Mn2TiS4 in Cm, (010) surface, 4.8 Å film by HSE06 → largest spin moment on one atom 3.761 μB